Calculated properties

HSE06-D3//r2SCAN+rVV10 gives GeH₄ on an a-HfO₂ slab with a surface density of 6.7 F per nm² (coverage 0.84 per nm², intact) (remark: not checked against measurements; one small patch, and a learned potential made the glass; the surface is metastable, as it has a lower form) an E_ads (negative for stable adsorption) of -0.59 eV. r2SCAN with a full core hole predicts that an O atom (neighbours Ga at 1.85 Å (which has 4 O), Ga at 1.86 Å (4 O), In at 2.13 Å (5 O); 3.92 Å from the defect) at an O vacancy (charge 0; the missing O was bonded to 1 In and 3 Ga; nearest metals In at 1.8 Å, Ga at 2.0 Å, Ga at 2.3 Å, Ga at 2.3 Å and Zn at 3.5 Å) in amorphous In-Ga-Zn-O (In:Ga:Zn = 2:3:1) (1 eV broadening, energy scale calibrated to ZnO's measured peak) (remark: not checked against measurements; a learned potential made the glass) has an O K-edge absorption intensity at the top of peak 1 of 2 (as a cross section) of 1.05 Mb and a σ_peak (O K-edge, 2nd of 2 peaks) of 1.20 Mb. RPBE//r2SCAN+rVV10 predicts that the etch step SF6(g) → 3 F (each on 1 Ir) + SF3 (on 1 O) (SF6 breaking its S-F bond) on bare IrO2(110) (1.20 nm² cell) (remark: not checked against measurements; a structure isn't fully relaxed; its electronic state is in doubt) has an E_b,rev of 3.73 eV. rev-vdW-DF2 gives the reaction Ni(CH2CHCH2)(Cp)* → Ni(CH2CHCH)(Cp)* + H* on Si-terminated NiSi2(111) precovered with 5.2 H per nm² (1.15 nm² cell) a C-H bond length in the transition state (breaking bond) of 1.51 Å, a TS imaginary mode frequency with a frozen slab (absolute value) of 701 cm⁻¹, a transition-state net Bader charge of the adsorbate of -0.76 e and a zero-point energy correction to the forward activation energy of -0.21 eV.